Compound  Case  Method  Remark  Result
amorphous In-Ga oxide (In:Ga = 1:1)  O atom (neighbours In at 2.04 Å (which has 5 O), In at 2.05 Å (5 O), In at 2.22 Å (5 O); 2.55 Å from the defect) at an O vacancy holding one H (charge -1; as H on metal; the missing O was bonded to 3 In and 1 Ga; nearest metals In at 1.6 Å, Ga at 1.7 Å, In at 2.4 Å, In at 2.4 Å and Ga at 3.6 Å)  LAK on r2SCAN geometries  such values missed their lab check; a learned potential made the glass; metals trap two of the electrons, and in HSE06 such forms are almost never as stable as charge +1; the sign means little, as η is near 1  quadrupole coupling C_Q of ¹⁷O -3.06 MHz; field-gradient asymmetry η 0.97
amorphous Ga-Zn oxide (Ga:Zn = 5:1)  O atom (bonded to 2 Ga and 1 Zn; 3.31 Å from the defect) at interstitial H (charge +1; as a hydroxyl; nearest metals Ga at 2.3 Å, Ga at 2.8 Å, Ga at 2.9 Å, Zn at 2.9 Å and Ga at 3.1 Å)  r²SCAN  such values missed their lab check; a learned potential made the glass; the sign means little, as η is near 1  quadrupole coupling C_Q of ¹⁷O 6.06 MHz; field-gradient asymmetry η 0.91
amorphous In-Zn mixed oxide with a molar In-to-Zn ratio of 5:1  O atom (bonded to 4 In at 2.10 to 2.39 Å), undefected host, quenched structure no. 3  LAK on r2SCAN geometries  such values missed their lab check; a learned potential made the glass; the sign means little, as η is near 1  quadrupole coupling C_Q of ¹⁷O 1.26 MHz
amorphous In-Zn mixed oxide with a molar In-to-Zn ratio of 1:2  O atom (bonded to 2 In and 2 Zn at 1.96 to 2.15 Å), undefected host, quenched structure no. 4  LAK on r2SCAN geometries  such values missed their lab check; a learned potential made the glass  quadrupole coupling C_Q of ¹⁷O -1.98 MHz